First-principles data

[PBEsol] α-cristobalite SiO2(101) with 4.9 single silanols per nm², band of the bend of OH bonded to Si (the higher in wavenumber of 2 such; one mode per cell) at the reacting site after the step O-H* + Hf(MeCp)2Me(OMe) → O-Hf(MeCp)Me(OMe)* + MeCpH, 1.6 nm² cell (remark: not checked against measurements; the product may have lower forms; rough, from few k-points): IR band intensity per simulation cell (sum over both field directions parallel to the surface) = 5.3 km/mol